{"compound": "Co3Zn2Si", "space_group": "P-3m1", "method": "DFT-LDA", "electronic density of states near the Fermi level (within about 0.2 eV) [states/eV per atom]": 0.408}